We ran r²SCAN with HSE06 band edges on a Nb<sub>Ti</sub> center in monoclinic Ti<sub>3</sub>Ca<sub>2</sub>O<sub>8</sub> (C2/m) (Wyckoff site 4h, x = 0, y = 0.27, z = 0.5) (remark: further charges may be stable) and found that its transition level below conduction band (+1/0) is 0.71 eV. When interstitial H in TiSnO4 (Cm) is calculated with DD-RSH-CAM (remark: further charges may be stable), the transition level below conduction band (+1/0) is 1.22 eV. When a Mn<sub>Cu</sub> center in tetragonal BaCuSF (barium copper sulfide fluoride) (P4/nmm) is calculated with r²SCAN with HSE06 band edges, the transition level below conduction band (0/-1) is 0.38 eV. When a V<sub>O</sub> center in N-diniobium pentoxide (Wyckoff position 4i (0.3, 0, 0.78)) is calculated with r²SCAN with HSE06 band edges (remark: further charges may be stable; By its imaginary polar vibration the perfect crystal would distort at 0 K, and these numbers are for the undistorted form), the transition level below conduction band (+2/+1) is 0.65 eV. We ran r²SCAN with HSE06 band edges on Co on Mg's site in Ba3MgNb2O9 (P-3m1) (remark: further charges may be stable) and found that its transition level below conduction band (0/-1) is 0.65 eV. We ran r²SCAN with HSE06 band edges on a Sr<sub>i</sub> center in rhombohedral ordered Sr<sub>0.5</sub>Ca<sub>0.5</sub>F<sub>2</sub> (R-3m) (remark: further charges may be stable) and found that its transition level below conduction band (+2/+1) is 0.98 eV and its transition level below conduction band (+1/0) is 0.81 eV. We ran DD-RSH-CAM on interstitial H in Zr3TiO8 (I-42m) and found that its transition level below conduction band (+1/0) is 1.62 eV and its transition level below conduction band (0/-1) is 1.11 eV. We ran r²SCAN with HSE06 band edges on a Ti<sub>i</sub> center in hexagonal barium metatitanate (P6<sub>3</sub>/mmc) (remark: further charges may be stable; The perfect crystal gains by a distortion that a defect or a carrier set off in another calculation, so it is probably unstable at 0 K, and these numbers are for the undistorted form) and found that its transition level below conduction band (+4/+3) is 0.76 eV. When a Ti<sub>V</sub> center in monoclinic V<sub>2</sub>O<sub>5</sub> (divanadium pentoxide) (C2/m) is calculated with r²SCAN+rVV10 with HSE06 band edges, the transition level below conduction band (+2/+1) is 1.95 eV. When a vanadium antisite on the gallium site in monoclinic GaVO<sub>4</sub> (gallium orthovanadate) (C2/m) is calculated with r²SCAN with HSE06 band edges, the transition level below conduction band (0/-1) is 0.69 eV. When a Hf<sub>Sr</sub> center in cubic perovskite strontium titanium trioxide is calculated with DD-RSH-CAM (remark: further charges may be stable; The perfect crystal gains by a distortion that a defect or a carrier set off in another calculation, so it is probably unstable at 0 K, and these numbers are for the undistorted form; this method failed its lab check on such levels), the transition level below conduction band (+2/+1) is 0.32 eV. We ran r²SCAN+rVV10 with HSE06 band edges on a Nb<sub>Sn</sub> center in 1T-stannic selenide and found that its transition level below conduction band (0/-1) is 0.14 eV. When an Al<sub>Ge</sub> center in zinc-blende Ge<sub>0.5</sub>Si<sub>0.5</sub> is calculated with HSE06 (remark: this method failed its lab check on such levels), the transition level below conduction band (0/-1) is 1.07 eV. We ran r²SCAN with HSE06 band edges on a Fe<sub>Zn</sub> center in trigonal Zn<sub>2</sub>Sr<sub>2</sub>O<sub>2</sub>SeS (P3m1) (crystallographic site 1c: x/a = 2/3, y/b = 1/3, z/c = 0.26) and found that its transition level below conduction band (0/-1) is 0.06 eV. When interstitial H in Ba2OTe (P4/nmm) is calculated with r²SCAN+rVV10 with HSE06 band edges, the transition level below conduction band (+1/-1) is 0.48 eV. We ran r²SCAN with HSE06 band edges on a W<sub>In</sub> center in rhombohedral WIn<sub>6</sub>O<sub>12</sub> (R-3) (remark: further charges may be stable) and found that its transition level below conduction band (+3/+2) is 0.66 eV.